crystal, system, theory, remark, result
atomic hydrogen adsorbed on ruthenium (0001) with hydrogen preadsorbed at 7.9 atoms/nm², 1.02 nm² of surface per periodic cell, optB88-vdW//rev-vdW-DF2, the same calculation in rev-vdW-DF2 missed its lab check on clean surfaces, formation energy with H2(g) as the reference state -0.53 eV; weakening of adsorption relative to the clean surface (positive if weaker) 0.03 eV
4-layer WS2 with AbA BcB CbC BcB stacking, "stacking sequence read from the bottom up, capital letters denote anions", rev-vdW-DF2 with spin-orbit coupling, not checked against measurements, atom-averaged electrostatic potential of layer 2 minus that of layer 1 (counting from the bottom) -51.8 mV; atom-averaged electrostatic potential of layer 3 minus that of layer 2 (counting from the bottom) -1.0 mV; atom-averaged electrostatic potential of layer 4 minus that of layer 3 (counting from the bottom) -8.1 mV
substitutional Br at the Mo site 3.1 Å below the Si-terminated (112) surface of tetragonal MoSi2, Br displaced from the lattice site after relaxation, r²SCAN+rVV10 on rescaled rev-vdW-DF2 geometries, "the same calculation in rev-vdW-DF2 missed its lab check on pure metals; metastable, as a structure with a displaced host atom lies over 1 eV lower; reference state: metastable, as a structure with a displaced host atom lies lower", segregation energy ΔE_seg referenced to a like site 5.0 Å beneath the surface (negative values favour this site) -1.30 eV
amorphous InGaZnO4 with 6.9 OH per nm², "HfCl4 adsorbed on a full inhibitor layer of aniline (bound by aniline + OH* → C6H6N* + H2O; 4.3 per nm²), 1.16 nm² cell", transition-state theory on optB88-vdW//r²SCAN+rVV10, not checked against measurements; one patch of a glass that a learned potential made; the slab has a lower form; with estimated vibrations, k_B T² d ln k_des/dT for molecular desorption at 250 °C 0.56 eV; base-10 logarithm of the rate constant for desorption of the intact molecule in s⁻¹ at 150 °C 9.8; base-10 logarithm of the rate constant for desorption of the intact molecule in s⁻¹ at 250 °C 11.1; base-10 logarithm of the rate constant for desorption of the intact molecule in s⁻¹ at 350 °C 11.9